[r2SCAN meta-GGA] rhombohedral Mg6Zn7 [R-3m, No. 166], Li interstitial: M_tot(host cell + one Li atom) − M_tot(host cell) = 0.00 Bohr magnetons